Calculated properties

We ran r²SCAN on BaPd5 (space group P6/mmm) (on the lattice of BaAu5) and found that its mean distance to the nearest neighbour is 2.919 Å and its mean distance from the Pd site to its first shell of neighbours is 2.857 Å. We ran r2SCAN+D3(BJ) on monoclinic vanadium(IV) telluride (+3.6% shear strain between [100] and [010]) and found that its mean distance to the nearest neighbour is 2.610 Å, its shortest distance from V to its first shell of neighbours is 2.540 Å and its longest distance from V to its first shell of neighbours is 2.783 Å.